First-principles data

A 2D sheet of NpOI [P4/nmm] (3-layer-thick film) was studied in rVV10, where its maximum local spin moment equals 3.316 Bohr magnetons.